{"compound": "SrCaNI", "space_group": "P6_3mc", "method": "DFT-PBEsol", "bulk modulus [GPa]": 51}
{"compound": "Hf2PdSi2", "space_group": "Immm", "system": "P = 3 GPa", "method": "DFT-HSE06", "lowest optical phonon at the zone centre (negative if imaginary) [cm⁻¹]": 124.8}
{"compound": "Ta4NiAl", "space_group": "I422", "method": "MACE-MPA-0 (machine-learned potential)", "formation energy [eV per atom]": -0.18}
{"compound": "KClF6", "space_group": "R-3", "system": "under uniaxial strain of +0.75% in the [11-20] direction", "method": "DFT-HSE06", "calculated smallest direct gap [eV]": 4.473}